Crystal	System	Functional	B-N internuclear distance to the outgoing ligand in the undissociated reactant [angstrom]	Total Wiberg-Mayer bond order to the dissociating ligand	Relaxed force constant of the cleaved bond, before cleavage [N/m]	Q_Bader(L), L = leaving ligand, reactant geometry [e]	Electronic dissociation energy with fragments kept at their geometries in the reactant [kJ mol⁻¹]
the gas-phase reaction BMe2(NC4H8) → BMe2 + NC4H8	NC4H8: pyrrolidino	PBE0-D3(BJ)	1.399	1.34	630	-0.71	534
gas-phase reaction BH2(NEt2) → BH2 + NEt2	-	PBE0-D3(BJ)	1.384	1.46	687	-0.68	578